[ωB97M-V/C-PCM//B3LYP-D4 with no outer waters and a literature proton hydration energy] the aqueous equilibrium [MoO3(C2H3O2)]⁻ + H2O ⇌ [MoO3(C2H3O2)(OH)]²⁻ + H⁺, ligand, in any protonation state: acetate (remark: the same calculation in ωB97M-V/SMD missed its lab check): pKa at 25 °C = 12.4
[transition-state theory on rev-vdW-DF2//r2SCAN+rVV10] W(110) (clean surface), triethylaluminium adsorbed, A = 1.13 nm² per cell (remark: this method missed its lab check on desorption; a lower, reacted state exists): Arrhenius activation energy of molecular desorption (250 °C) = 2.26 eV, log10 of the rate constant of molecular desorption in s⁻¹ (150 °C) = -6.8, log10 of the rate constant of molecular desorption in s⁻¹ (250 °C) = -1.6, log10 of the rate constant of molecular desorption in s⁻¹ (350 °C) = 1.8, log10 of the rate constant of molecular desorption in s⁻¹ (450 °C) = 4.3
[PBEsol] Au_3 on bare Si(100)-p(2×2) featuring buckled surface dimers, no passivation, minimum-energy configuration found, non-reacted with the surface (remark: the same calculation in r2SCAN+rVV10 missed its lab check; may include a change of the surface itself; rests on an intact structure that is metastable against reacting with the surface): binding energy per atom against isolated adatoms (positive if bound) = 0.01 eV, energy to detach one atom as an isolated adatom = -0.08 eV, energy per atom relative to the bulk metal = 0.13 eV, binding energy per atom against free atoms (positive if bound) = 3.60 eV
[transition-state theory on rev-vdW-DF2//r2SCAN+rVV10] amorphous Ta2O5 with 4.7 OH per nm², reaction C6H6N* + H2 → aniline + H* at a full inhibitor layer of aniline (bound by aniline + OH* → C6H6N* + H2O; 3.9 per nm²), 1.27 nm² cell, gas at 10 Pa (remark: r2SCAN+rVV10 missed its lab check on layers' densities and losses; one patch of a glass that a learned potential made; the loss may only thin the layer; the slab has a lower form): log10 of the net rate per site in s⁻¹, ignoring competing reactions (150 °C) = -12.4, log10 of the net rate per site in s⁻¹, ignoring competing reactions (250 °C) = -9.6, log10 of the net rate per site in s⁻¹, ignoring competing reactions (350 °C) = -7.6, log10 of the net rate per site in s⁻¹, ignoring competing reactions (450 °C) = -6.2
[scalar-relativistic LDA] Ge–Zr pair (neutral atoms, isolated), lowest state found, head-on (180° c.m. scattering), c.m. energies (remark: not checked against measurements): distance of closest approach (at 1000 eV) = 0.614 Å, distance of closest approach (at 3000 eV) = 0.4348 Å
[LDA] yttrium-doped wurtzite Al0.67Sc0.33N (8.33% of cation sites), (0001) growth plane, -2% biaxial strain, one quasi-random Al28Sc16Y4N48 simulation cell, free of domain walls (remark: not checked against measurements): piezoelectric constant e33 = 2.26 C/m², piezoelectric constant e31 = -0.74 C/m², piezoelectric constant e15 = -0.46 C/m², piezoelectric constant e31,f of a clamped film = -2.16 C/m²
[rev-vdW-DF2//r2SCAN+rVV10] bare C54-TiSi2(001), reaction aniline → NHPh* + H* (by N-H scission, with further changes of bonds), 1.57 nm² cell (remark: not checked against measurements; other bonds change too; the slab has a lower form): reaction energy (from the separated reactants to the adsorbed products) = -1.55 eV
[LAK + Landauer transport] the (20-27)[1-210] symmetric tilt grain boundary in hcp Ru (remark: the same calculation in r2SCAN missed its lab check; a lower structure may exist): specific resistance = 0.494 fΩ m², mean electron reflection probability = 46.6 %, Landauer conductance per area = 0.9433 ×10¹⁵ S/m²
[transition-state theory on HSE06-D3(BJ)//r2SCAN+rVV10] amorphous SiO2 with 4.1 OH per nm², (cyclopentadienyl)tris(dimethylamido)hafnium adsorbed on a full inhibitor layer of 2,2,6,6-tetramethyl-3,5-heptanedione (enol) (bound by Hthd + OH* → C11H19O2* + H2O; 1.4 per nm²), 1.45 nm² cell (remark: not checked against measurements; one patch of a glass that a learned potential made; the reference layer relaxed to a lower form; the slab has a lower form; with estimated vibrations): Arrhenius activation energy of molecular desorption (250 °C) = 0.81 eV, log10 of the rate constant of molecular desorption in s⁻¹ (150 °C) = 9.4, log10 of the rate constant of molecular desorption in s⁻¹ (250 °C) = 11.3, log10 of the rate constant of molecular desorption in s⁻¹ (350 °C) = 12.5
[optB88-vdW//rev-vdW-DF2] reaction Al(acac)(CH3)* → Al(CH3)* + acac* on Al-terminated RuAl(100), acac: acetylacetonate (remark: the same calculation in rev-vdW-DF2 missed its lab check): activation barrier from the adsorbed reactant = 2.23 eV
[LDA] zinc blende Ga0.75Sc0.25N doped with 8.33% In on the cation sites, fully relaxed, single Ga32Sc12In4N48 SQS (remark: not checked against measurements): energy relative to the wurtzite phase = 47.8 meV per formula unit
[PBE0-D3(BJ)//ωB97X-D3(BJ)] dissociation of AuBr3 into AuBr2 and Br in the gas phase (remark: not checked against measurements; includes a large, rough spin-orbit shift): bond dissociation energy at 0 K = 0.89 eV
[transition-state theory on optB88-vdW//r2SCAN+rVV10] bare amorphous HfO2 substrate, reaction [C6H5N]H* + MoCl5 → [C6H5N]MoCl4* + HCl at a full inhibitor layer of aniline (bound by aniline → C6H6N* + H*; 1.7 per nm²), less one molecule per cell,, supercell area 1.19 nm², p_gas = 10 Pa (remark: not checked against measurements; an upper limit; one patch of a glass that a learned potential made; other bonds change too; the reference layer relaxed to a lower form; with estimated vibrations): log10 of the net rate per site in s⁻¹, ignoring competing reactions (250 °C) = 4.1, log10 of the net rate per site in s⁻¹, ignoring competing reactions (400 °C) = 4.1, log10 of the net rate per site in s⁻¹, ignoring competing reactions (550 °C) = 4.0
[LC-ωPBE-D3(BJ)/SMD//B3LYP-D4] the aqueous cleavage of the Si-N bond of Si(NH2)3-NHSiH3 (a cluster model of silicon nitride) by water (helped by ethylenediamine), 3 further explicit waters, etchant at 1 mol/L, an alternative to the lowest path found, associative path (remark: this method missed its lab check; ωB97M-V's Si-N barriers are far below those from measured etch rates): Gibbs energy barrier at 25 °C (largest rise from the reactants or any minimum reached first) = 60.3 kJ/mol
[ωB97M-V//PBE0-D3(BJ)] gas-phase reaction Rh(MeCp)(CO)2 + NH3 → Rh(NH2)(CO)2 + MeCpH (remark: not checked against measurements): reaction enthalpy at 298 K = 187.8 kJ/mol, Gibbs energy of reaction at 298 K and 1 bar = 176 kJ/mol, Gibbs energy of reaction at 500 K and 1 bar = 167 kJ/mol, Gibbs energy of reaction at 700 K and 1 bar = 158 kJ/mol
[RPBE//r2SCAN+rVV10] hydrogen-passivated germanium (110) surface outside the reaction site, reaction GeH3CH3(g) → GeH2CH3* + H* (dissociative adsorption) at two bonded surface atoms (bare Ge and bare Ge), A = 1.36 nm² per surface cell (remark: not checked against measurements): adsorption energy before reaction (negative if bound) = 0.16 eV, reaction energy (from the separated reactants to the product) = -0.78 eV